monoclinic HfO₂ [P2₁/c], Fᵢ-Nb_Hf, charge -2, spin 1, about C1 symmetry, nucleus: Nb with 7 O at 2.07 to 2.33 Å, part of the defect and with the most spin
functional: r²SCAN on HSE06 geometries
remark: transition-metal guests' couplings missed their lab check; much of the isotropic part may be the PAW potential's error; the PAW potential put a test molecule's isotropic part far off; the orbital term is left out, and may be large; in a test radical the isotropic part was over 25% off the all-electron value
A_iso(⁹³Nb): -228 MHz

baddeleyite (ZrO₂), Nb_Zr-C_O, charge 0, spin 1/2, on the O site with 4 Zr at a mean 2.21 Å, about C1 symmetry, nucleus: Nb with 6 O at 1.94 to 2.33 Å and 1 C at 2.01 Å, part of the defect, 2.01 Å from the atom with the most spin
functional: r²SCAN on HSE06 geometries
remark: transition-metal guests' couplings missed their lab check; this charge is never the stable one; in a test radical the isotropic part was over 25% off the all-electron value
A_iso(⁹³Nb): -46.5 MHz
axial part (A∥ − A_iso)/2 of the niobium-93 hyperfine tensor: 4.61 MHz